Computed values

At the WC level, AgCu2 in No. 164 shows an electronic density of states near the Fermi level (within about 0.2 eV) of 0.291 states/eV per atom and a ⟨vF⟩ of 11.22 10⁵ m/s.
According to PBE, AgF in No. 221 (+2% (001) biaxial strain) (remark: doubtful) has an electronic density of states near the Fermi level (within about 0.2 eV) of 0.111 states/eV per atom.
At the r²SCAN level, ScNbSi in Fmmm (+2.25% shear strain between [001] and [010]) shows an electronic density of states near the Fermi level (within about 0.2 eV) of 0.467 states/eV per atom, a strain energy per atom of 2.186 meV/atom and a shear stress component of 1.763 GPa.
According to optB88-vdW, Li2Ga2SSe3 in P3m1 (remark: doubtful) has an electronic density of states near the Fermi level (within about 0.2 eV) of 0.159 states/eV per atom.
At the PBE level, L12 ScPd3 shows an electronic density of states near the Fermi level (within about 0.2 eV) of 0.640 states/eV per atom, a ⟨vF⟩ of 3.740 10⁵ m/s, a ħω_p (directional average) of 4.697 eV and an orientation-averaged ρλ product of 11.66 10⁻¹⁶ Ω m².
According to revPBE, MnSi2 in No. 140 has an electronic density of states near the Fermi level (within about 0.2 eV) of 0.629 states/eV per atom.
According to revPBE, B2 CoSi has an electronic density of states near the Fermi level (within about 0.2 eV) of 0.848 states/eV per atom, a ⟨vF⟩ of 2.570 10⁵ m/s, an electron spin polarization in an energy window around EF of -57.26 % and a largest on-site spin moment of 0.538 Bohr magnetons.
According to PBEsol+SOC, rock-salt ZrN in No. 225 (+1.2% (001) biaxial strain) has an electronic density of states near the Fermi level (within about 0.2 eV) of 0.341 states/eV per atom and a ⟨vF⟩ of 9.845 10⁵ m/s.
According to r²SCAN, Pd has an electronic density of states near the Fermi level (within about 0.2 eV) of 2.046 states/eV per atom, a ⟨vF⟩ of 2.922 10⁵ m/s, a Voigt–Reuss–Hill shear modulus of 41.51 GPa, a VRH Young's modulus of 115.8 GPa, an elastic stiffness constant C11 of 213.2 GPa and an elastic stiffness constant C12 of 170.1 GPa. In the lab, it shows a shear modulus of 48 GPa (fcc, 293 K), a Young's modulus of 121 GPa (isotropic mean value), a C11 of 227.1 GPa (single crystal, 300 K) and a C12 of 173 GPa (single crystal, 298 K).
At the PBEsol level, VTaNb2N4 in No. 156 shows an electronic density of states near the Fermi level (within about 0.2 eV) of 0.138 states/eV per atom.
According to PBEsol, K2PbIF6 in No. 225 has an electronic density of states near the Fermi level (within about 0.2 eV) of 0.769 states/eV per atom.
At the vdW-DF-C09 level, Sr2NbPbO6 in P4/mmm shows an electronic density of states near the Fermi level (within about 0.2 eV) of 0.085 states/eV per atom.
According to r²SCAN+rVV10, MnFe6Pt in No. 123 (+1% [110] uniaxial strain) has an electronic density of states near the Fermi level (within about 0.2 eV) of 0.646 states/eV per atom, an electron spin polarization in an energy window around EF of -61.74 % and a largest on-site spin moment of 3.368 Bohr magnetons.
According to r²SCAN, MoGaAs in No. 107 (-0.8% (110) biaxial strain) has an electronic density of states near the Fermi level (within about 0.2 eV) of 0.158 states/eV per atom and a ⟨vF⟩ of 3.666 10⁵ m/s.
At the SCAN level, L12 NbCo3 (-3% (001) biaxial strain, out-of-plane dimension fixed) shows an electronic density of states near the Fermi level (within about 0.2 eV) of 0.663 states/eV per atom and a ⟨vF⟩ of 3.224 10⁵ m/s.
According to WC, 4H-Ag in No. 194 (initial space group P63/mmc) has an electronic density of states near the Fermi level (within about 0.2 eV) of 0.268 states/eV per atom.